DFT results

- As3 Ge1 Hf2 in P-4m2: BEEF-vdW calculated band-gap energy 0.00 eV
- Au1 Ba1 Te3 Y1 in P2_1/m, on the lattice of BaScAuTe3: B1WC calculated band-gap energy 0.77 eV